Calculated properties

Compound, System, Method, Remark, Change in specific resistance relative to the clean grain boundary [fΩ m²], Specific resistance [fΩ m²], Average probability of electron reflection [%], "Area-normalised Landauer conductance, G/A [×10¹⁵ S/m²]"
Ti at the Σ3 (112)[1-10] symmetric tilt grain boundary in fcc Ir, "substituting for Ir, 2.76 solute atoms per nm²", LAK + Landauer transport, the same calculation in r2SCAN missed its lab check on pure metals' clean boundaries; the solute hardly binds there; the solute's site lies off the boundary plane; may not be converged, 0.151, 0.754, 59.8, 0.7927